A free-standing 2D crystal of Nb4S3O5 was studied in DFT (PBEsol), where its average DOS within approximately ±0.2 eV of the Fermi level equals 0.482 states/eV per atom.
Within rev-vdW-DF2, CrVS2Se2 in P3m1 is found to have an average DOS within approximately ±0.2 eV of the Fermi level of 0.372 states/eV per atom, a spin polarization near the Fermi level of -21.49 % and a largest local spin magnetic moment μ_spin of 0.642 μ_B.